{"formula": "bare CoSi2(111), ending in a Si-Co-Si trilayer", "case": "O atom (in CO; bonded to C) of reacted Mo(CO)6 (split into C5MoO5 (on Co and Si) and CO (on Co)), coverage 0.91 per nm²", "xc": "RPBE ΔSCF on r²SCAN+rVV10 geometries", "remark": "not checked against measurements; other products may be lower", "O 1s binding energy plus the adsorbate-free surface's work function, minus the 1s binding energy of O bonded to C in gaseous hexacarbonylmolybdenum [eV]": -2.61}
{"formula": "amorphous indium zinc oxide with an atomic In:Zn ratio of 1:3", "case": "O atom (neighbours Zn at 1.95 Å (which has 3 O), Zn at 1.98 Å (4 O), Zn at 2.10 Å (3 O), In at 2.22 Å (6 O), Zn at 2.41 Å (4 O); 2.23 Å from the defect) at an O vacancy holding one H (charge -1; as H on metal; the missing O was bonded to 4 Zn; nearest metals Zn at 1.3 Å, Zn at 1.7 Å, Zn at 1.7 Å, Zn at 2.8 Å and In at 3.3 Å)", "xc": "LAK ΔSCF on r²SCAN geometries", "remark": "not checked against measurements; a learned potential made the glass; it may ionize in a larger cell; metals trap two of the electrons, and in HSE06 such forms are almost never as stable as charge +1; includes a lasting rearrangement of the glass; without the cell's charged background, about 0.2 eV higher per unit of positive charge", "O 1s core-level binding energy shift relative to the O average in the defect-free film [eV]": -0.64}
{"formula": "sinoite (Si2N2O)", "case": "complex formed by a Si-site vacancy and an O-on-N antisite defect, charge -1, atom: O with 2 Si at 1.62 to 1.63 Å, part of the defect", "xc": "PBEsol ΔSCF on r²SCAN geometries", "remark": "such values missed their lab check", "O 1s core-level shift relative to the perfect crystal [eV]": -0.28}
{"formula": "amorphous indium gallium zinc oxide with an atomic ratio of In:Ga:Zn = 2:2:1", "case": "O atom (neighbours Zn at 1.99 Å (which has 4 O), In at 2.12 Å (5 O), In at 2.21 Å (5 O), In at 2.25 Å (6 O)), quenched structure 5, no defects", "xc": "LAK ΔSCF on r²SCAN geometries", "remark": "not checked against measurements; a learned potential made the glass", "O 1s core-level binding energy shift relative to the O average in the defect-free film [eV]": 0.01}